| crystal | symmetry | case | theory | remark | result |
|---|---|---|---|---|---|
| 1L AgLaP2Se6 (CuInP2S6 prototype) | - | relaxed from a polar start, dipole down | r²SCAN+rVV10 | not checked against measurements; another form is lower than the polar one | vertical centre-to-centre distance between the highest and lowest atoms 3.52 Å; vertical electric polarisation P_2D (upwards taken as positive) -1.79 pC/m; electrostatic potential offset of the upper vacuum from the lower vacuum -0.202 V |
| AlSb | F-43m | Mn on Al's site, charge -1, 5 unpaired electrons, no free-carrier scattering, 1e20 defects/cm³ | PBEsol (partly with r²SCAN force constants) + T-matrix and Boltzmann transport | the same calculation in r2SCAN missed its lab check on dopants that give free carriers; the defect's scattering is probably a little low; leaves out scattering by the defect's spin or reorientation | kL (T = 300 K, boundary scattering length 20 nm) 3.86 W/m-K; kL (T = 300 K, boundary scattering length 100 nm) 7.79 W/m-K; kL (T = 300 K, boundary scattering length 1000 nm) 14.8 W/m-K |